Compound; Theory; Remark; log10 k_fwd (s⁻¹ per site, unit coverages) at 200 °C; log10 k_fwd (s⁻¹ per site, unit coverages) at 300 °C; log10 k_fwd (s⁻¹ per site, unit coverages) at 400 °C
step in which adsorbed Al(CH3)2 and adsorbed RuF5 react to give adsorbed Al(CH3)2F and adsorbed RuF4 on Al-terminated RuAl(100); harmonic transition-state theory on r2SCAN+rVV10//rev-vdW-DF2; "the same calculation in rev-vdW-DF2 missed its lab check on barriers; a lower minimum lies just before the saddle"; 9.4; 10.1; 10.6